Computed values

Formula & System & Method & Remark & Result \\
\hline
amorphous In-Ga oxide (In:Ga = 1:2) & O atom (neighbours Ga at 1.84 Å (which has 4 O), Ga at 1.87 Å (5 O), Ga at 1.89 Å (6 O)), defect-free, quenched sample 6 & LAK ΔSCF on r2SCAN geometries & not checked against measurements; a learned potential made the glass & O 1s XPS binding energy shift vs. the mean over O atoms in the defect-free film -0.51 eV \\
non-crystalline In–Ga–Zn oxide with [In]:[Ga]:[Zn] = 2:1:3 & O atom (bonded to 2 In and 1 Ga; 2.82 Å from the defect) at an O vacancy holding two H (charge 0; as two H on metals; the missing O was bonded to 2 In and 2 Zn; nearest metals In at 2.2 Å, In at 2.2 Å, Zn at 2.4 Å, Zn at 3.1 Å and Zn at 3.1 Å) & LAK on r2SCAN geometries & such values missed their lab check; a learned potential made the glass & ¹⁷O QCC (C_Q) 3.47 MHz \\
interstitial O near the interface of SiO$_2$ on Si$_{0.75}$Ge$_{0.25}$(001) strained to Si & 1.2 Å into the Si0.75Ge0.25 from interface 2, bonded to 2 Si at charge 0 & HSE06 & one site in one model & total spin magnetic moment (q = 0) 0.00 μB; O–Si bond length, the shortest bond of the O atom, in charge state 0 1.596 Å; Q(O) from IAO analysis, charge state 0 -0.92 e \\
gas-phase reaction PtF$_6$ + N$_2$H$_4$ → Pt(NH$_2$NH)F$_5$ + HF & - & transition-state theory with Eckart tunneling on ωB97M-V//ωB97X-D3(BJ) & this method missed its lab check on rates; in ωB97M-V at 300 °C it's limited by collisions, so only an upper bound; overstated, as the saddle lies below the reactants; strong spin-orbit coupling is left out & log10 k at 100 °C (high-pressure limit, k in cm³ molecule⁻¹ s⁻¹) -9.4; log10 k at 200 °C (high-pressure limit, k in cm³ molecule⁻¹ s⁻¹) -9.3; log10 k at 300 °C (high-pressure limit, k in cm³ molecule⁻¹ s⁻¹) -9.3; log10 k at 400 °C (high-pressure limit, k in cm³ molecule⁻¹ s⁻¹) -9.3 \\